DFT results

r²SCAN on r²SCAN+rVV10 geometries predicts that a surface Al atom (bonded to 4 O, and to F of the adsorbate; 2.4 Å below the adsorbate-free surface's top heavy atom) beside intact adsorbed MoF6 on a-Al₂O₃ functionalized with OH at 7.2 groups/nm² (coverage 0.90 per nm²) (remark: one small patch, and a learned potential made the glass; the surface is metastable, as it has a lower form; includes a rearrangement of the slab; at best metastable, as a reacted form is lower; a bond of the surface opens) has a net Bader charge of the aluminum atom in the ground state of 2.51 e and a final-state partial charge on Al from Bader analysis, including the charge of the core hole of 2.97 e.